Calculated properties

Pb<sub>2</sub>TiF<sub>8</sub> (space group C2/m) was studied in DFT-r2SCAN, where its enthalpy of formation equals -3.10 eV atom⁻¹.
MgTi<sub>2</sub>Ga<sub>2</sub> (space group P4/mbm) was studied in DFT-r2SCAN, where its enthalpy of formation equals -0.36 eV atom⁻¹.
Ti<sub>2</sub>CuAl<sub>3</sub> (space group R-3m) was studied in DFT-r2SCAN, where its enthalpy of formation equals -0.44 eV atom⁻¹.
Ti5Rh4Ga (space group P4/mmm) was studied in DFT-r2SCAN, where its enthalpy of formation equals -0.70 eV atom⁻¹.
Within r²SCAN+rVV10, NaInTeS (space group Cc) is found to have an enthalpy of formation of -0.88 eV atom⁻¹.
C<sub>2</sub>H<sub>3</sub>ClCu<sub>2</sub>N<sub>4</sub>S (space group C2/c) was studied in r²SCAN+rVV10, where its enthalpy of formation equals -0.02 eV atom⁻¹.
Within DFT-r2SCAN, ScNbRu2 (space group P4/mmm) is found to have an enthalpy of formation of -0.57 eV atom⁻¹.
Within r²SCAN+rVV10, Tl<sub>3</sub>U<sub>3</sub>TiS<sub>8</sub> (space group R-3m) is found to have an enthalpy of formation of -1.37 eV atom⁻¹.
Within DFT-r2SCAN, HfNb<sub>3</sub>Sn<sub>2</sub>C<sub>2</sub> (space group P3m1) is found to have an enthalpy of formation of -0.57 eV atom⁻¹.
Na<sub>2</sub>Sc<sub>2</sub>HfSe<sub>6</sub> (space group C2/m) was studied in r²SCAN+rVV10, where its enthalpy of formation equals -1.76 eV atom⁻¹.
Ag<sub>3</sub>PtBr<sub>6</sub>F<sub>2</sub> (space group C2/m) was studied in r²SCAN+rVV10, where its enthalpy of formation equals -0.60 eV atom⁻¹.
Within r²SCAN+rVV10, C<sub>5</sub>H<sub>10</sub>ClN<sub>3</sub> (space group P2<sub>1</sub>/c) is found to have an enthalpy of formation of -0.25 eV atom⁻¹.
Within r²SCAN+rVV10, C<sub>14</sub>H<sub>14</sub>Cu<sub>2</sub>I<sub>2</sub>N<sub>4</sub> (space group C2/c) is found to have an enthalpy of formation of -0.02 eV atom⁻¹.
Within r²SCAN+rVV10, Rb3CmBr6 (space group P21/c) is found to have an enthalpy of formation of -2.03 eV atom⁻¹.
Within DFT-r2SCAN, La<sub>2</sub>YRu (space group Cmcm) is found to have an enthalpy of formation of -0.19 eV atom⁻¹.
Ti<sub>2</sub>Ru<sub>3</sub>Sn (space group P4/mmm) was studied in DFT-r2SCAN, where its enthalpy of formation equals -0.62 eV atom⁻¹.
Within DFT-r2SCAN, Zr<sub>2</sub>Mo<sub>3</sub>Co (space group P6<sub>3</sub>/mmc) is found to have an enthalpy of formation of -0.10 eV atom⁻¹.
CsLiNpO<sub>3</sub> (space group Cmcm) was studied in r²SCAN+U, where its enthalpy of formation equals -2.72 eV atom⁻¹.
Within DFT-r2SCAN, Ca<sub>2</sub>PdAg<sub>6</sub> (space group C2/m) is found to have an enthalpy of formation of -0.19 eV atom⁻¹.
Hf2N (space group R-3m) was studied in DFT-r2SCAN, where its enthalpy of formation equals -1.26 eV atom⁻¹.
BaPdAgSb<sub>2</sub> (space group P4/nmm) was studied in r²SCAN+rVV10, where its enthalpy of formation equals -0.68 eV atom⁻¹.
Within DFT-r2SCAN, Mo2PtC (space group P-3m1) is found to have an enthalpy of formation of -0.14 eV atom⁻¹.
Within DFT-r2SCAN, Na<sub>2</sub>SrZnAs<sub>2</sub> (space group Pmc2<sub>1</sub>) is found to have an enthalpy of formation of -0.81 eV atom⁻¹.
Mg<sub>2</sub>Pd<sub>5</sub>Pt<sub>5</sub> (space group C2/m) was studied in DFT-r2SCAN, where its enthalpy of formation equals -0.35 eV atom⁻¹.
Zr<sub>6</sub>PdGe<sub>2</sub> (space group P-62m) was studied in DFT-r2SCAN, where its enthalpy of formation equals -0.63 eV atom⁻¹.
MnCo4Zn (space group C2/m) was studied in DFT-r2SCAN, where its enthalpy of formation equals -0.06 eV atom⁻¹.
Within DFT-r2SCAN, NbNiRuIr (space group Pmmm) is found to have an enthalpy of formation of -0.39 eV atom⁻¹.
Na3YPu2Se6 (space group C2/m) was studied in r²SCAN+rVV10, where its enthalpy of formation equals -1.84 eV atom⁻¹.
Bi<sub>2</sub>MnS<sub>4</sub> (space group Fd-3m) was studied in r²SCAN+rVV10, where its enthalpy of formation equals -0.59 eV atom⁻¹.
BaSnTe<sub>2</sub> (space group P4/mmm) was studied in r²SCAN+rVV10, where its enthalpy of formation equals -1.10 eV atom⁻¹.
Within r²SCAN+U, PbMn2OsO8 (space group Cmmm) is found to have an enthalpy of formation of -1.49 eV atom⁻¹.
RbK2Tb(PO4)2 (space group P-3m1, trigonal) was studied in DFT-r2SCAN, where its enthalpy of formation equals -2.81 eV atom⁻¹.